Simulation summary

bare AlN(101̄0) surface, O atom (bonded to C, and to Al of the surface) of intact adsorbed acetic acid, coverage 1.08 per nm² / PBEsol ΔSCF on r²SCAN+rVV10 geometries (remark: not checked against measurements; at best metastable, as a reacted form is lower) / O 1s core-level shift with respect to C-bound O in gaseous AcOH: -2.86 eV
underdense amorphous InGaZnO₄ of density 5.24 g/cm³, O atom (neighbours Zn at 1.92 Å (which has 3 O), In at 2.14 Å (5 O), Zn at 2.25 Å (4 O), In at 2.37 Å (3 O); 2.11 Å from the defect) at an O vacancy holding one H (charge -1; as H on metal; the missing O was bonded to 1 In, 1 Ga and 1 Zn; nearest metals Zn at 1.6 Å, Ga at 2.1 Å, In at 2.7 Å, In at 3.6 Å and In at 3.7 Å) / LAK ΔSCF on r²SCAN geometries (remark: not checked against measurements; a learned potential made the glass; metals trap two of the electrons, and in HSE06 such forms are almost never as stable as charge +1; includes a lasting rearrangement of the glass; without the cell's charged background, about 0.2 eV higher per unit of positive charge) / O 1s XPS binding energy shift vs. the mean over O atoms in the defect-free film: -0.20 eV
amorphous InGaO_x (In/Ga = 1/1), O atom (neighbours In at 2.16 Å (which has 6 O), In at 2.16 Å (6 O), In at 2.22 Å (5 O), In at 2.32 Å (4 O); 3.7 Å from the defect) at an O vacancy (charge 0; the missing O was bonded to 4 In; nearest metals In at 1.7 Å, In at 2.1 Å, In at 2.5 Å, In at 2.6 Å and Ga at 3.8 Å) / LAK ΔSCF on r²SCAN geometries (remark: not checked against measurements; a learned potential made the glass; includes a lasting rearrangement of the glass) / O 1s XPS binding energy shift vs. the mean over O atoms in the defect-free film: -0.27 eV
beta-gallia, carbon–gallium complex (C_{O}–Gaᵢ), charge +1, on the Ga site with 4 O at 1.84 to 1.87 Å and the O site with 3 Ga at 1.84 to 1.94 Å, atom: O with 4 Ga at 1.90 to 2.05 Å, 2.0 Å from the defect / PBEsol ΔSCF on r²SCAN geometries (remark: such values missed their lab check) / oxygen 1s core-electron binding energy minus its value at the same site in the defect-free lattice: 0.81 eV / O 1s core-level shift with respect to the site-averaged pristine bulk value: 0.59 eV